| Formula | Case | Functional | Remark | Result |
|---|---|---|---|---|
| a-InZnO (In:Zn = 1:2) | O atom (bonded to 1 In and 3 Zn; 3.84 Å from the defect) at interstitial H (charge -1; as a hydroxyl; nearest metals Zn at 2.4 Å, Zn at 2.4 Å, Zn at 2.4 Å, Zn at 2.4 Å and In at 2.5 Å) | HSE06 on r²SCAN geometries | such values missed their lab check; a learned potential made the glass; it may ionize in a larger cell; metals trap two of the electrons, and in HSE06 such forms are almost never as stable as charge +1 | ¹⁷O quadrupolar coupling constant C_Q -2.47 MHz |
| amorphous In-Ga-Zn oxide (In:Ga:Zn = 4:1:1) | O atom (bonded to 3 In and 1 Ga; 3.70 Å from the defect) at an O vacancy holding one H (charge -1; as H on metal; the missing O was bonded to 3 In and 1 Zn; nearest metals In at 1.9 Å, Zn at 2.2 Å, In at 2.3 Å, In at 2.5 Å and Ga at 3.2 Å) | HSE06 on r²SCAN geometries | such values missed their lab check; a learned potential made the glass; it may ionize in a larger cell; metals trap two of the electrons, and in HSE06 such forms are almost never as stable as charge +1 | ¹⁷O quadrupolar coupling constant C_Q 2.78 MHz |
| amorphous Ga$_2$O$_3$ | O atom (bonded to 3 Ga; 3.80 Å from the defect) at interstitial H (charge -1; as H on metal; nearest metals Ga at 1.5 Å, Ga at 2.6 Å, Ga at 2.6 Å, Ga at 2.7 Å and Ga at 3.4 Å) | LAK on r²SCAN geometries | such values missed their lab check; a learned potential made the glass; usually not the lowest form at this charge | ¹⁷O quadrupolar coupling constant C_Q 2.62 MHz |
| a-InGaO (In:Ga = 2:1) | O atom (bonded to 3 In; 2.76 Å from the defect) (the higher in coupling of 2 such) at an O vacancy holding one H (charge +1; as H on metal; the missing O was bonded to 2 In and 1 Ga; nearest metals Ga at 1.9 Å, In at 2.1 Å, In at 2.2 Å, In at 3.4 Å and In at 3.6 Å) | r²SCAN | such values missed their lab check; a learned potential made the glass | ¹⁷O quadrupolar coupling constant C_Q 3.73 MHz; η (EFG) 0.88 |